Simulation summary

Q: What does LDA give for Al,Si-codoped polar orthorhombic (Pca2_1) ZrO2 with Al on 6.25% and Si on 3.12% of the cation sites and compensating vacancies on 1.56% of the O sites (stress-free, one quasi-random Zr29Al2SiO63 cell) (remark: not checked against measurements; the polar phase is strongly distorted)?
A: The lattice constant a is 5.188 Å, the lattice constant b is 4.973 Å and the lattice constant c is 5.011 Å.

Task: estimate the LDA on r²SCAN+rVV10 geometries result for a free-standing (-111) film of 5 cation layers cut from monoclinic (P21/c) HfO2 (with 4 × (O replaced by NH) on each face per 44 Å² cell) (remark: not checked against measurements).
Answer: surface energy (mean of both faces, relative to the crystal and free NH3 and H2O at 0 K) 2.9 J/m2, energy relative to the bulk monoclinic (P21/c) phase and free NH3 and H2O at 0 K 793.5 meV per cation and energy change from the bare film (per O replaced by NH, taking up NH3 and giving off H2O, negative if favorable) 1.034 eV

Q: What does rev-vdW-DF2 give for CH2CHCHCCCH2 on the mixed aluminum/iridium-terminated IrAl (110) surface (remark: this method missed its lab check)?
A: The adsorption energy (negative if bound) is -3.45 eV and the formation energy (against CH4(g) and H2(g)) is 5.90 eV.

Task: estimate the HISS result for a carbon-on-silicon substitution in α-quartz silicon(IV) oxide [#154] (net spin 1 μB at charge +1 and 0 μB at charge 0) (remark: such values missed their lab check).
Answer: relaxation energy (charge 0, from the geometry of charge +1) 3.09 eV

Task: estimate the transition-state theory on r²SCAN+rVV10 result for bis(2,4-dimethylpentadienyl)ruthenium adsorbed on a-Si3N4 with 4.3 NH2/nm² and 4.3 NH/nm² (1.16 nm² cell) (remark: not checked against measurements; one patch of a glass that a learned potential made; the slab has a lower form).
Answer: Arrhenius activation energy of molecular desorption (250 °C) 0.78 eV, log10 of the prefactor of molecular desorption in s⁻¹ (250 °C) 17.7, log10 of the rate constant of molecular desorption in s⁻¹ (150 °C) 8.4, log10 of the rate constant of molecular desorption in s⁻¹ (250 °C) 10.2, log10 of the rate constant of molecular desorption in s⁻¹ (350 °C) 11.4 and log10 of the rate constant of molecular desorption in s⁻¹ (450 °C) 12.2

Task: estimate the LDA on r²SCAN+rVV10 geometries result for an m-ZrO2 (100) slab in vacuum (P21/c, 6 cation layers) (with 2 × (O replaced by 2 F) on each face per 28 Å² cell) (remark: not checked against measurements).
Answer: surface energy (mean of both faces, relative to the crystal and free HF and H2O at 0 K) -0.9 J/m2, energy relative to the bulk monoclinic (P21/c) phase and free HF and H2O at 0 K -253.1 meV per cation, energy change from the bare film (per O replaced by 2 F, taking up HF and giving off H2O, negative if favorable) -2.331 eV and magnitude of the difference between its faces' vacuum levels 0.00 eV

Task: estimate the HSE06 on r²SCAN geometries result for an O atom (bonded to 1 In and 2 Ga at 1.88 to 2.19 Å) in amorphous In-Ga-Zn oxide (In:Ga:Zn = 2:2:1) (defect-free, quenched sample 6) (remark: such values missed their lab check; a learned potential made the glass).
Answer: quadrupole coupling C_Q of ¹⁷O 3.67 MHz

Task: estimate the scalar-relativistic MP2 result for the In–La pair (neutral atoms, isolated) (lowest electronic state found, classical scattering by the repulsive part of the potential, by centre-of-mass energy) (remark: not checked against measurements).
Answer: momentum-transfer cross section (at 100 eV) 5.88 Å², momentum-transfer cross section (at 300 eV) 3.68 Å², momentum-transfer cross section (at 1000 eV) 2.09 Å² and momentum-transfer cross section (at 3000 eV) 1.12 Å²

Task: estimate the scalar-relativistic PBE0 result for the Ga–Mo pair (neutral atoms, isolated) (lowest electronic state found, relative to the separate atoms) (remark: not checked against measurements).
Answer: interaction energy (0.7 Å apart) 599.9 eV, interaction energy (0.8 Å apart) 356.6 eV, interaction energy (0.9 Å apart) 222.9 eV, interaction energy (1 Å apart) 142.7 eV, interaction energy (1.1 Å apart) 92.29 eV and interaction energy (1.2 Å apart) 60.12 eV

Q: What does HSE06 on r²SCAN geometries give for an O atom (bonded to 2 In and 1 Ga; 2.80 Å from the defect) at an O vacancy (charge +2; the missing O was bonded to 2 In and 1 Ga; nearest metals In at 2.2 Å, In at 2.2 Å, Ga at 2.3 Å, Ga at 3.5 Å and Ga at 3.5 Å) in indium gallium oxide (amorphous, 1 In per 1 Ga) (remark: such values missed their lab check; a learned potential made the glass)?
A: The quadrupole coupling C_Q of ¹⁷O is 6.18 MHz.

Task: estimate the PBE0-D3(BJ) result for gaseous [Pb(NEtMe)2]2.
Answer: shortest Pb-N distance (centre to ligand) 2.175 Å, longest Pb-N distance (centre to ligand) 2.390 Å, intrinsic atomic orbital charge on the central Pb 0.68 e, Bader charge on the central Pb 1.07 e and distance between the two central atoms 3.621 Å

Task: estimate the PBEsol result for Pt7Cu [#225] (remark: not checked against measurements).
Answer: electron-phonon coupling constant λ 0.389, transport electron-phonon coupling constant λ_tr 0.391 and logarithmic average phonon energy ω_log 12.3 meV

Task: estimate the r²SCAN result for an O atom (bonded to 1 In, 1 Ga and 1 Zn; to 2 In, 1 Ga and 1 Zn without the defect; 3.28 Å from the defect) at an O vacancy holding one H (charge -1; as H on metal; the missing O was bonded to 3 In; nearest metals In at 2.0 Å, In at 2.6 Å, In at 2.9 Å, Zn at 3.1 Å and In at 3.6 Å) in reduced-density amorphous InGaZnO4 (ρ = 4.75 g cm⁻³) (remark: such values missed their lab check; a learned potential made the glass; metals trap two of the electrons, and in HSE06 such forms are almost never as stable as charge +1; the sign means little, as η is near 1).
Answer: quadrupole coupling C_Q of ¹⁷O 3.34 MHz and field-gradient asymmetry η 0.99

Task: estimate the TASK on r²SCAN geometries result for 4H-SiC (P63mc) with Al on 1.56% of the Si sites (7.6×10²⁰ cm⁻³) (periodic array of neutral dopants, site beside 4 C (hexagonal), at the undoped r2SCAN lattice, site symmetry 3m, no spin-orbit coupling) (remark: the same calculation in HSE06 missed its lab check; another form is close in energy, and other methods may prefer it).
Answer: theoretical change in the band gap on doping (between the host-like band edges) -0.023 eV

Q: What does optB88-vdW//rev-vdW-DF2 give for the deposition reaction Mo(CO)6 + 3 O2 → Mo + 6 CO2 (solid Mo, all other species gaseous) (remark: this method missed its lab check, putting depositions too far uphill)?
A: The electronic reaction energy is -13.81 eV, the reaction free energy with each gas at 1 bar (200 °C) is -14.48 eV, the reaction free energy with each gas at 1 bar (300 °C) is -14.65 eV and the reaction free energy with each gas at 1 bar (400 °C) is -14.81 eV.

Task: estimate the rev-vdW-DF2 result for COOH adsorbed on C49 TiSi2(021) with Si termination (a < c < b setting).
Answer: shortest bond from adsorbate O to surface Ti 2.13 Å, shortest bond from adsorbate C to surface Si 1.90 Å, longest O-C bond length within the adsorbate 1.33 Å and O-H bond length within the adsorbate 0.98 Å

Task: estimate the r²SCAN-D4/SMD//B3LYP-D4 with no outer waters result for the aqueous conversion of [Ru(HO2)(OH)(H2O)4]²⁺ (octahedral, triplet, ligand bound by 1 O, protonated at O) to [Ru(HO2)(OH)(H2O)4]²⁺ (octahedral, singlet, ligand bound by 1 O, protonated at O) (ligand, in any protonation state: peroxide) (remark: not checked against measurements).
Answer: standard Gibbs energy change at 25 °C 7.0 kJ/mol

Task: estimate the PBEsol + Boltzmann transport result for Si-terminated fluorite CoSi2(100) with one adsorbed O atom per cell (113 Å² surface cell) (remark: the same calculation in r2SCAN missed its lab check on pure metals; the bare face reconstructs in this cell).
Answer: diffuseness 1 - p of electron scattering (share of drift momentum lost, 0 if specular) 0.643, added resistivity times thickness per surface of a thick film 10.63 μΩ cm nm, diffuse-scattering cross-section per defect 0.8 Å² and rise in resistivity times thickness over the clean surface's, scaled to one defect per nm² 0.14 μΩ cm nm

Q: What does optB88-vdW//rev-vdW-DF2 give for the step from cyclo[C(CCH2)CHCH(O)CHCH]* and O* (initial state) to cyclo[C(CCH)CHCH(O)CHCH]* and OH* (final state) on the Ru(10-11) facet (remark: not checked against measurements)?
A: The reaction energy (each species adsorbed separately) is 0.27 eV.

Q: What does r²SCAN give for an O atom (bonded to 3 In and 1 Zn; 2.91 Å from the defect) at an O vacancy (charge 0; the missing O was bonded to 3 In and 1 Zn; nearest metals In at 1.8 Å, Zn at 2.4 Å, In at 2.6 Å, In at 2.7 Å and In at 3.0 Å) in indium zinc oxide (amorphous, 5 In per 1 Zn) (remark: not checked against measurements; a learned potential made the glass; it may ionize in a larger cell; with the core hole its sign may differ)?
A: The initial-state O 1s binding-energy shift (relative to its element's mean in the defect-free film) is 0.36 eV and the initial-state O 1s binding-energy shift (relative to the same atom without the defect) is 0.25 eV.

Task: estimate the ωB97M-V//ωB97X-D3(BJ) result for the gas-phase dissociative ionization e⁻ + RuCp(CO) → Ru(CO) + Cp⁺ + 2 e⁻ (remark: not checked against measurements).
Answer: thermochemical threshold energy at 0 K 11.88 eV

Q: What does r²SCAN+rVV10 give for octafluorocyclobutane adsorbed on Si0.5Ge0.5(100)-(2×1), with one Cl on each dimer atom (coverage 0.82 per nm², intact) (remark: one random arrangement of the alloy)?
A: The net Bader charge on the adsorbate is -0.02 e and the vacuum level shift on adsorption is 0.02 eV.

Task: estimate the ωB97M-V//ωB97X-D3(BJ) result for the gas-phase dissociation MoCp2(NH2)2⁻ → MoCp2(NH2)⁻ + NH2 (remark: not checked against measurements; a ground state's spin is unsure).
Answer: dissociation energy at 0 K 1.97 eV

Task: estimate the r²SCAN+rVV10 result for layered hexagonal (held flat) Al0.75Sc0.25N with Ga on 8.33% of the cation sites (clamped to the wurtzite phase's (0001) plane at -3% biaxial strain, one quasi-random Al32Sc12Ga4N48 cell) (remark: not checked against measurements).
Answer: energy relative to the wurtzite film 553.7 meV per formula unit

Q: What does optB88-vdW//rev-vdW-DF2 give for atomic C on W(110) (remark: the same calculation in rev-vdW-DF2 missed its lab check)?
A: The formation energy (against CH4(g) and H2(g)) is 0.80 eV.

Q: What does transition-state theory on optB88-vdW//r²SCAN+rVV10 give for tricarbonyl(cycloheptatriene)molybdenum adsorbed on a full inhibitor layer of acetic acid (bound by AcOH + OH* → C2H3O2* + H2O; 5.4 per nm²) on amorphous Al2O3 film surface with an areal OH density of 7.2/nm² (1.11 nm² cell, gas at 10 Pa) (remark: not checked against measurements; one patch of a glass that a learned potential made; the reference layer relaxed to a lower form; the slab has a lower form; with estimated vibrations)?
A: The log10 of the equilibrium fractional coverage by the intact molecule, ignoring reactions (250 °C) is -6.4.

Task: estimate the B2GP-PLYP-D3(BJ)//ωB97X-D3(BJ) result for the electron-attachment-induced cleavage of vapor-phase CHI3 into neutral CHI2 and the atomic iodine anion (remark: not checked against measurements).
Answer: thermochemical threshold energy at 0 K -0.98 eV

Task: estimate the transition-state theory on RPBE with PBEsol's prefactor result for a ruthenium adatom on titanium (0001) (remark: the same calculation in r2SCAN+rVV10 missed its lab check on barriers).
Answer: rate per path of hopping in the easiest direction (25 °C) 8.6e+07 s⁻¹, rate per path of hopping in the easiest direction (100 °C) 6.7e+08 s⁻¹, rate per path of hopping in the easiest direction (250 °C) 7e+09 s⁻¹ and rate per path of hopping in the easiest direction (400 °C) 2.6e+10 s⁻¹

Q: What does r²SCAN+rVV10 give for tetragonal (P42/nmc) HfO2 with Ce on 6.25% of the cation sites (stress-free, one quasi-random Hf30Ce2O64 cell)?
A: The density is 10.351 g/cm³ and the effective polar phonon frequency is 152 cm-1.

Task: estimate the RPBE ΔSCF on r²SCAN+rVV10 geometries result for a C atom (bonded to 2 C and S) of intact adsorbed PhSH on bare Cu(111) (coverage 1.14 per nm²) (remark: not checked against measurements).
Answer: core-level C 1s binding-energy shift (relative to C bonded to 2 C and S in gaseous PhSH, after adding the adsorbate-free surface's work function) -1.25 eV

Q: What does r²SCAN-D4//ωB97X-D3(BJ) give for the gas-phase dissociative electron attachment e⁻ + Mo(EtCp)2H → Mo(EtCp)H + EtCp⁻ (remark: not checked against measurements; a ground state's spin is unsure)?
A: The thermochemical threshold energy at 0 K is 3.23 eV.

Task: estimate the RPBE//rev-vdW-DF2 result for the reaction 5/2 Mo(s) + CO(g) → Mo2C(s) + 1/2 MoO2(s) (remark: not checked against measurements).
Answer: electronic reaction energy -2.06 eV, reaction free energy with each gas at 1 bar (200 °C) -1.16 eV, reaction free energy with each gas at 1 bar (300 °C) -0.97 eV and reaction free energy with each gas at 1 bar (400 °C) -0.79 eV